At the r2SCAN+rVV10//rev-vdW-DF2 level, the reaction Al(CH3)Br* → Al(CH3)* + Br* on Al/Sc-terminated Al3Sc(111) (remark: this method puts whole depositions too far uphill) shows a ΔE_rxn (species adsorbed separately) of -0.10 eV.
According to harmonic transition-state theory on RPBE//rev-vdW-DF2, the reaction cyclo[CH2CH2CH2CHCH]* → cyclo[CH2CH2CHCHCH]* + H* on Si-terminated Mo3Si(110) (remark: the reactant is unbound in this method, so this means little) has a lg(k_fwd/s⁻¹) at 200 °C of 5.3, a lg(k_fwd/s⁻¹) at 300 °C of 6.7 and a lg(k_fwd/s⁻¹) at 400 °C of 7.7.
At the DFT-r2SCAN level, an O atom (bonded to 2 In and 1 Zn; 3.66 Å from the defect) at an O vacancy (charge +2; the missing O was bonded to 2 In and 2 Zn; nearest metals In at 2.2 Å, Zn at 2.2 Å, Zn at 2.2 Å, In at 2.3 Å and Zn at 3.6 Å) in amorphous In-Ga-Zn oxide (In:Ga:Zn = 5:1:6) (remark: such values missed their lab check; a learned potential made the glass; includes a lasting rearrangement of the glass; the sign means little, as η is near 1) shows an oxygen-17 quadrupolar coupling C_Q of 3.34 MHz and an asymmetry η_Q of the quadrupole coupling tensor of 0.91.
At the rev-vdW-DF2 level, MoO2Br2 adsorbed on Mo(110) precovered with 14.3 Zn per nm² (1.12 nm² cell) shows a closest Mo(ads)–Zn(surf) contact of 2.66 Å, a closest Br(ads)–Zn(surf) contact of 2.53 Å, a closest O(ads)–Zn(surf) contact of 2.00 Å, a longest Mo-Br bond length in the adsorbate of 2.74 Å and a longest Mo-O bond length in the adsorbate of 1.79 Å.
At the transition-state theory on r2SCAN+rVV10 level, the reaction Ru(EtCp)2 → C14H17Ru* + H* (by C-H scission; Ru(EtCp)2 = bis(ethylcyclopentadienyl)ruthenium) at a full inhibitor layer of hexafluoroacetylacetone (enol) (bound by Hhfac → C5HO2F6* + ½ H2; 2.7 per nm²), less one molecule per cell, on clean Cu(111) surface (1.48 nm² slab cell, gas phase at 10 Pa) (remark: not checked against measurements; an unconfirmed saddle; assumes that the H is carried off; the inhibitors move aside, over an unknown barrier; with estimated vibrations) shows a log10 of the net turnover frequency in s⁻¹ at 150 °C, neglecting competing reactions of -3.9, a log10 of the net turnover frequency in s⁻¹ at 250 °C, neglecting competing reactions of -1.9 and a log10 of the net turnover frequency in s⁻¹ at 350 °C, neglecting competing reactions of -1.6.
At the transition-state theory on r2SCAN+rVV10 level, (cyclopentadienyl)tris(dimethylamido)hafnium adsorbed on a full inhibitor layer of butanal (bound by butanal → C4H7O* + ½ H2; 4.0 per nm²) on clean W(110) surface (cell footprint 1.48 nm²) (remark: not checked against measurements; with estimated vibrations) shows a log10[k_des,mol (s⁻¹)] at 150 °C of 12.1.
According to collision-limit rate theory on r2SCAN-D4//ωB97X-D3(BJ), the gas-phase ligand exchange Ti(N(CH3)2)4 + AlH(CH3)2 → TiH(N(CH3)2)3 + Al(N(CH3)2)(CH3)2 (remark: not checked against measurements; no saddle was found, and the real rate may be far lower) has a decadic logarithm of an upper limit on the reaction rate constant in cm³ per molecule per second at 100 °C in the high-pressure limit of -10.4, a decadic logarithm of an upper limit on the reaction rate constant in cm³ per molecule per second at 200 °C in the high-pressure limit of -10.2, a decadic logarithm of an upper limit on the reaction rate constant in cm³ per molecule per second at 300 °C in the high-pressure limit of -10.1 and a decadic logarithm of an upper limit on the reaction rate constant in cm³ per molecule per second at 400 °C in the high-pressure limit of -9.9.
According to PW6B95-D3(BJ)//ωB97X-D3(BJ), the exit-channel complex of the gas-phase GaF3 + SiH3 → GaF2 + SiH3F abstraction (calculated as a doublet) (remark: not checked against measurements) has a H_rel (298 K, separated reactants as zero) of -154.3 kJ/mol.
According to transition-state theory on optB88-vdW//r2SCAN+rVV10 (no better than guessing on published processes), the initial uptake of MoOCl4 after the inhibitor ethanol (100 Pa; a full layer wherever it stays) on pristine TiN(100) against an amorphous SiO2 surface carrying 4.1 OH groups per nm² (at 10 Pa precursor) (remark: r2SCAN+rVV10 missed its lab check on sticking probabilities; first steps on ideal surfaces, not a film's selectivity; one patch of a glass that a learned potential made; the limits are for a further step that takes 1 s or no time; the slab has a lower form; this approach missed its lab check on selectivity; uptake on TiN(100) is rough) has a lower-bound log₁₀ uptake-rate ratio, TiN(100)/SiO2, at 250 °C of -4.4 and an upper limit of log10 of the uptake rate on TiN(100) over that on SiO2 at 250 °C of 1.1.
At the r2SCAN+rVV10 level, SiMe4 adsorbed on amorphous Si3N4 with 4.3 NH2 and 4.3 NH per nm² (adsorbed as the whole molecule, 0.86 per square nanometre) (remark: one small patch, and a learned potential made the glass; the surface is metastable, as it has a lower form) shows a surface deformation energy of 0.00 eV, an adsorbate strain energy (distortion/interaction analysis) of 0.01 eV, an E_int between the deformed adsorbate and surface of -0.47 eV and a ΔE_c,nl on adsorption (nonlocal dispersion term) of -0.32 eV.
At the DD-r2SCAN level, a rhodium-on-silicon substitution in zincblende SiGe (chemically ordered alloy, total spin moment of 0 μ_B in the +1 charge state and 1 μ_B in the 0 charge state) (remark: the same atoms are lower as another defect; from an extrapolated curve; such barriers missed their lab check, and real ones can be far lower) shows an E_b,n (classical, CC diagram, q = +1 before capture) of 0.55 eV and a hole capture barrier E_b (classical, CCD, initial charge state q = 0) of 0.29 eV.
According to DFT-r2SCAN, an yttrium-on-lanthanum substitution in hexagonal La2O3 (P-3m1, no. 164) (M_tot = 0 μ_B at q = 0, M_tot = 1 μ_B at q = -1) (remark: one charge would lose its carrier to a band; from an extrapolated curve; such barriers missed their lab check, and real ones can be far lower) has an E_b,n (classical, CC diagram, q = 0 before capture) of 0.24 eV and a Marcus electron-capture barrier, q = 0 of 0.25 eV.
According to r2SCAN+rVV10, dual cation-doped m-HfO2 (P21/c) with Al on 3.12% and Sc on 3.12% of cation sites and charge-compensating vacancies on 1.56% of O sites (zero pressure, one Hf30AlScO63 SQS) (remark: not checked against measurements) has a smallest pseudocubic lattice constant of 5.094 Å, an intermediate-length cell edge in the pseudocubic setting of 5.167 Å and a length of the longest pseudocubic cell edge of 5.246 Å.
According to r2SCAN+rVV10 on r2SCAN geometries, an additional lithium atom in the amorphous ZnSnO3 matrix (E_F halfway between the valence and conduction band edges) (remark: not checked against measurements; a learned potential made the glass) has a stable charge state q of 1 e.
According to harmonic transition-state theory on rev-vdW-DF2, the elementary step CH2C(O)O* + O* → CHC(O)O* + OH* on Ir(111) (remark: this method missed its lab check on barriers) has a log10 of the site-normalized forward rate constant in s⁻¹ at unit coverages, 200 °C of -1.7, a log10 of the site-normalized forward rate constant in s⁻¹ at unit coverages, 300 °C of 0.9, a log10 of the site-normalized forward rate constant in s⁻¹ at unit coverages, 400 °C of 2.7 and a log₁₀(k_−1/s⁻¹), reverse step, per site with θ = 1 for each reacting adsorbate, T = 300 °C of 3.3.
According to RPBE//rev-vdW-DF2, the reaction Ti(CH3CH(CH3)OH)(CH3CH(CH3)O)2(NH)* → Ti(CH3CH(CH3)O)2(NH)* + CH3CH(CH3)OH* on N/Ti-terminated TiN(100) has a transition-state energy relative to the adsorbed reactant of 0.39 eV.
At the rev-vdW-DF2 level, 2L α-In2Se3 (AbBcA/BaCcB, tetrahedral sides outward) (under -2% biaxial strain, stacking listed bottom to top, anions in uppercase) (remark: not checked against measurements; a layer's own planes slip at some shifts, so it may keep its form only by symmetry) shows a ΔV (top vacuum − bottom vacuum) of 27.6 mV, an in-plane rigid-layer mode frequency of 12.2 1/cm, a rigid-layer breathing mode frequency of 21.3 1/cm and a ⟨φ⟩_top − ⟨φ⟩_bottom (layer averages of the electrostatic potential at the atoms) of 28.1 mV.
At the HSE06 (partly with r2SCAN force constants) + T-matrix and Boltzmann transport level, a silicon-on-zinc substitution in zincite (ZnO) (+2 charge state, 1 × 10²⁰ defects per cm³, excluding phonon scattering by free carriers) (remark: the same calculation in r2SCAN missed its lab check on dopants that give free carriers; the longest shear waves are probably too slow) shows an average phonon-defect scattering rate at 0.5 THz due to the mass difference only of 0.0035 ns⁻¹ and an average phonon-defect scattering rate at 1 THz due to the mass difference only of 0.050 ns⁻¹.
At the DFT-r2SCAN level, AlN (wurtzite), Ca content 16.7% and Ti content 16.7% of cation sites (single-domain (0001) epitaxial film, 0% biaxial strain, alloy modeled by one Al32Ca8Ti8N48 SQS) (remark: not checked against measurements) shows a C11 of 287 GPa, a C12 of 131 GPa, a C13 of 111 GPa, a C33 of 242 GPa and a C44 of 86 GPa.
According to r2SCAN+rVV10 with HSE06 band edges, a tin-on-lead substitution in galena (PbS) (Fm-3m, no. 225) (dopant-favourable growth limit, (Δμ_Sn, Δμ_Pb) = (-0.53, -0.82) eV with respect to the elements) (remark: not checked against measurements) has a formation energy at the VBM for charge state +2 of 0.03 eV, a formation energy at the VBM for charge state +1 of 0.49 eV, a formation energy at the VBM for charge state 0 of 0.23 eV and a formation energy with the Fermi level at midgap of 0.23 eV.
According to ωB97M-V//ωB97X-D3(BJ), RuO2⁻ formation by gas-phase elimination of atomic H from RuO2H⁻ (remark: not checked against measurements) has a ΔE_diss(0 K) of 3.15 eV.
According to a collision-limit estimate on PBE0-D3(BJ), the gas-phase reaction TaCl2(NH2)3 → TaCl2(NH2)2 + NH2 (remark: not checked against measurements) has a log₁₀ of the upper-bound high-pressure-limit rate coefficient in s⁻¹ at 200 °C of -18.6, a log₁₀ of the upper-bound high-pressure-limit rate coefficient in s⁻¹ at 300 °C of -12.1 and a log₁₀ of the upper-bound high-pressure-limit rate coefficient in s⁻¹ at 400 °C of -7.5.
According to ωB97M-V/SMD//B3LYP-D4, the first transition state for cleavage of the Si-N bond in the silicon nitride cluster model Si(OH)3-NH2 by aqueous OH⁻ (no further explicit waters, etchant at 1 mol/L, associative path; at this point: Si-O forms) has a WBI(Si–N_leaving) of 0.45, an intrinsic atomic orbital partial charge on the central silicon atom of 1.82 e, a leaving-nitrogen IAO charge of -0.78 e and a Wiberg index for the partially formed Si-O bond of 0.16.
At the ωB97X-D3(BJ) level, gaseous InFCl2⁻ (doublet, anion of: dichlorofluoroindium) shows an ω_harm (mode 1 of 6, numbered by increasing wavenumber) of 81 1/cm, an ω_harm (mode 2 of 6, numbered by increasing wavenumber) of 115 1/cm, an ω_harm (mode 3 of 6, numbered by increasing wavenumber) of 127 1/cm, an ω_harm (mode 4 of 6, numbered by increasing wavenumber) of 291 1/cm, an ω_harm (mode 5 of 6, numbered by increasing wavenumber) of 293 1/cm and an ω_harm (mode 6 of 6, numbered by increasing wavenumber) of 495 1/cm.